DFT results

transition-state theory on rev-vdW-DF2//r2SCAN+rVV10 predicts that the etch step F2(g) → 2 F (together on a further Si), with the surface's Si-Si and Si-H parted, and Si-H formed (the first reaction of F2 near the Si-Si dimer bond of (*Si)2(*SiH)SiF) on Si(100)-(2×1) passivated with one H per dimer atom (two per dimer) (1.18 nm² surface cell) (remark: r2SCAN+rVV10 missed its lab check on barriers; another bond may react more easily; the saddle may be that of another motion) has a log10 of the rate in s⁻¹ at which a free site reacts over the barrier with the gas at 1 Torr, 250 °C of 4.6 and a log10 of the rate in s⁻¹ at which a free site reacts over the barrier with the gas at 1 Torr, 600 °C of 4.4. transition-state theory on rev-vdW-DF2//r2SCAN+rVV10 predicts that the ligand transfer F* + SnCl4 → Cl* + SnFCl3, which hands Cl to a top Si atom (originally bonded to 3 O and 1 F) on a-SiO2 with 4.1 F/nm² (1.45 nm² surface cell) (remark: r2SCAN+rVV10 missed its lab check on barriers; one patch of a glass that a learned potential made; the surface is metastable, as it has a lower form) has a log10 of the rate in s⁻¹ at which a free site reacts over the barrier with the gas at 1 Torr, 150 °C of -13.3, a log10 of the rate in s⁻¹ at which a free site reacts over the barrier with the gas at 1 Torr, 250 °C of -10.7, a log10 of the rate in s⁻¹ at which a free site reacts over the barrier with the gas at 1 Torr, 350 °C of -8.9, a log10(k/s⁻¹) from the adsorbed state at 150 °C of -6.9, a log10(k/s⁻¹) from the adsorbed state at 250 °C of -3.4 and a log10(k/s⁻¹) from the adsorbed state at 350 °C of -1.0. transition-state theory on HSE06-D3(BJ)//r2SCAN+rVV10 gives the etch step CH3F(g) → CH3 (on 1 O) + F (on 1 Al), with the surface's O-Al and O-Al formed, and O-Al parted (CH3F breaking its C-F bond) on unpassivated surface of amorphous Al2O3 (1.11 nm² surface cell) (remark: not checked against measurements; one patch of a glass that a learned potential made) a log base 10 of the number of barrier crossings per second per open site from the gas at 250 °C and 1 Torr of -3.9, a log base 10 of the number of barrier crossings per second per open site from the gas at 600 °C and 1 Torr of -1.3, a log10(k/s⁻¹) for barrier crossing from the adsorbed state at 25 °C of -10.7, a log10(k/s⁻¹) for barrier crossing from the adsorbed state at 250 °C of -0.8 and a log10(k/s⁻¹) for barrier crossing from the adsorbed state at 600 °C of 4.5. transition-state theory on HSE06-D3(BJ)//r2SCAN+rVV10 predicts that the etch step (*Ge)GeCl3 + H2O(g) → *GeH + GeCl3(OH)(g) (H2O breaking the last Ge-Ge back bond) on (111) surface of germanium with every outermost atom terminated by a single hydrogen atom (1.25 nm² surface cell) (remark: r2SCAN+rVV10 missed its lab check on barriers) has a log base 10 of the number of barrier crossings per second per open site from the gas at 25 °C and 1 Torr of -34.3, a log base 10 of the number of barrier crossings per second per open site from the gas at 250 °C and 1 Torr of -18.6, a log base 10 of the number of barrier crossings per second per open site from the gas at 600 °C and 1 Torr of -10.1, a log10(k/s⁻¹) for barrier crossing from the adsorbed state at 25 °C of -28.8 and a log10(k/s⁻¹) for barrier crossing from the adsorbed state at 250 °C of -11.8.